MnP-type IrSi (Pnma), (001) surface, 9.4 Å film
functional: LDA
remark: doubtful: it includes the strain energy of another functional's geometry
surface formation energy: 2.79 J m-2

Cu$_{3}$Al (Pmmn), (001) facet, 4.6 Å film
functional: PET-MAD-S 1.6 (machine-learned potential)
surface formation energy: 1.59 J m-2

ZrPtSi$_{2}$ (Pmc2$_{1}$), (010) facet, 20.8 Å film
functional: PET-OMat-S (machine-learned potential)
surface formation energy: 2.11 J m-2

Pb$_{2}$SSe (R$\bar{3}$m), (11$\bar{2}$0) facet, 6.4 Å film
functional: PBE
remark: doubtful: it includes the strain energy of another functional's geometry
surface formation energy: 0.50 J m-2

CsGaSe3 (P21/c), (010) surface, 19.2 Å film
functional: LDA
remark: doubtful: it includes the strain energy of another functional's geometry
surface formation energy: 0.17 J m-2

rock-salt PbSe (Fm-3m), (110) surface, 11.0 Å film
functional: WC
remark: doubtful: it includes the strain energy of another functional's geometry
surface formation energy: 0.51 J m-2

beta-GaAlO3 (C2/m), (001) surface, 22.4 Å film
functional: MACE-MPA-0 (machine-learned potential)
surface formation energy: 1.87 J m-2

SrCu$_{2}$Ge$_{2}$ (I4/mmm), (100) facet, 8.4 Å film
functional: PBEsol
surface formation energy: 1.13 J m-2

β-Si3N4 (P63/m), (0001) surface, 5.8 Å film
functional: LDA
remark: doubtful: it includes the strain energy of another functional's geometry
surface formation energy: 3.00 J m-2
experiment: Si3N4 (phase not stated): mean surface energy = 1.8 J/m² (powder, clean, not oxidised)

MoAl$_{12}$ (Im$\bar{3}$), (001) facet, 3.8 Å film
functional: PBE
remark: doubtful: it includes the strain energy of another functional's geometry
surface formation energy: 1.21 J m-2

TaMo (Cmmm), (100) facet, 9.6 Å film
functional: r2SCAN
remark: doubtful: it includes the strain energy of another functional's geometry
surface formation energy: 3.46 J m-2

MoGeSi (I4mm), (110) facet, 9.3 Å film
functional: MACE-MPA-0 (machine-learned potential)
surface formation energy: 1.55 J m-2

InGaNAs (P3m1), (11-20) surface, 5.6 Å film
functional: PBEsol
surface formation energy: 0.69 J m-2

δ′-NbN (P63/mmc), (11-20) surface, 9.0 Å film
functional: PBE
surface formation energy: 2.51 J m-2

zincblende GaBi (F$\bar{4}$3m), (110) facet, 17.9 Å film
functional: PBEsol
surface formation energy: 0.43 J m-2

CuInPI (R3m), (11$\bar{2}$0) facet, 10.3 Å film
functional: MACE-MPA-0 (machine-learned potential)
surface formation energy: 0.29 J m-2

Ru$_{2}$CoSn (Fm$\bar{3}$m), (110) facet, 4.3 Å film
functional: PBE
remark: doubtful: it includes the strain energy of another functional's geometry
surface formation energy: 1.38 J m-2

FeB$_{2}$ (Pnma), (100) facet, 7.2 Å film
functional: MACE-MPA-0 (machine-learned potential)
surface formation energy: 1.83 J m-2

anatase IrO2 (I41/amd), (110) surface, 5.5 Å film
functional: PBEsol
surface formation energy: 1.68 J m-2

Ta$_{2}$O$_{5}$ (Pmmn), (010) facet, 19.7 Å film
functional: MACE-MPA-0 (machine-learned potential)
remark: doubtful
surface formation energy: 0.69 J m-2

TiTaGe$_{2}$ (Amm2), (010) facet, 6.0 Å film
functional: r2SCAN
remark: doubtful: it includes the strain energy of another functional's geometry
surface formation energy: 1.67 J m-2

Li$_{2}$Sr$_{2}$CTe (Pmn2$_{1}$), (100) facet, 4.1 Å film
functional: PBE+D3(BJ)
remark: doubtful: it includes the strain energy of another functional's geometry
surface formation energy: 0.71 J m-2

HfZrS$_{4}$ (P2$_{1}$/m), (010) facet, 3.8 Å film
functional: PBEsol
surface formation energy: 0.45 J m-2

LaAu (Cmcm), (010) surface, 22.7 Å film
functional: PBEsol
surface formation energy: 0.81 J m-2

Ni3S2 (R32), (0001) surface, 7.1 Å film
functional: RPBE
remark: doubtful: it includes the strain energy of another functional's geometry
surface formation energy: 0.99 J m-2

rutile-type SiO$_{2}$, (110) facet, 11.9 Å film
functional: PET-OMat-S+D3(BJ) (machine-learned potential)
surface formation energy: 1.54 J m-2
experiment: SiO2 (amorphous): mean surface energy = 0.259 J/m² (296 K, surface in air, HF solution calorimetry)

FeSi-type AuBe, (001) facet, 9.3 Å film
functional: PBEsol
surface formation energy: 1.35 J m-2

sphalerite (ZnS), (110) facet, 15.1 Å film
functional: PBEsol
surface formation energy: 0.53 J m-2

HfNiGeSi (P2$_{1}$/m), (010) facet, 7.3 Å film
functional: PBEsol
surface formation energy: 1.88 J m-2

BaPb3 (R-3m), (0001) surface, 22.6 Å film
functional: LDA
surface formation energy: 0.52 J m-2

β-Sn$_{3}$N$_{4}$, (0001) facet, 6.9 Å film
functional: PET-MAD-S 1.6 (machine-learned potential)
surface formation energy: 1.69 J m-2

Zn$_{5}$S$_{2}$Se$_{2}$Te (I$\bar{4}$m2), (100) facet, 4.0 Å film
functional: PET-OMat-S (machine-learned potential)
surface formation energy: 0.23 J m-2